Simulation summary

compound, symmetry, system, theory, remark, result, experiment
Cu₂Co₃, Immm, "(001) slab, 12.1 Å film", EAM (force field), -, surface energy per unit area 2.28 J/m², -
Ni₅Pd, P2/m, "(001) slab, 12.2 Å film", DFT-PBEsol, -, average nearest-neighbor distance 2.458 angstrom; slab thickness d between the centres of the outermost atoms 10.26 angstrom; minimum distance between any two atoms 2.423 angstrom, -
Al₂CuNi, P4/mmm, "(110) slab, 8.2 Å film", DFT-PBE, -, vacuum work function 4.75 eV, -
open-framework Si (Si24), Cmcm, "(001) surface, 19.1 Å film, hydrogen-capped", HSE06@PBE, -, calculated band gap 1.10 eV, "bulk Si (orthorhombic o-Si24 (CAS zeolite type), Cmcm): band gap = 1.3 eV (quasidirect, approximate)"
beta-quartz-type beryllium difluoride, -, "(101̄1) slab, 10.0 Å film", DFT-r2SCAN, -, average nearest-neighbor distance 1.501 angstrom; slab thickness d between the centres of the outermost atoms 8.358 angstrom; minimum distance between any two atoms 1.426 angstrom, -
Al₂In₃P₂As₃, Cm, "(010) slab, 4.1 Å film", HSE06@PBE, -, calculated band gap 2.48 eV, -
ZnHg₂Cd₅Se₈, Cm, -, DFT-PBEsol, -, ΔHf -0.48 eV per atom, -
Hg₂Cd₃S₄Se, R3m, "indium on the mercury site (next to 4 S), 12.5% In", DFT (LDA), -, calculated energy gap between occupied and unoccupied states 0.000 eV, -
LaTe3, -, "Se substituting for Te (5-fold site) in a sheet, 1 in 24", DFT-PBE, -, N(E) within ~0.4 eV of EF 0.256 states/eV per atom, -
AlGaIn₂O₆, P6̄m2, -, PBE0@PBE, -, calculated largest energy gap near the Fermi level 4.203 eV; calculated energy gap between occupied and unoccupied states 4.203 eV, -
CGeSi₁₄, P4̄m2, "neutral silicon vacancy defect (site 3 of 4), 32-atom cell, from the pure elements", SCAN, doubtful: it includes the strain energy of another functional's geometry, E_form 3.54 eV, -
B33 NiHf, -, "(001) slab, 8.1 Å film", DFT-PBE, -, average nearest-neighbor distance 2.573 angstrom; slab thickness d between the centres of the outermost atoms 5.992 angstrom; minimum distance between any two atoms 2.559 angstrom, -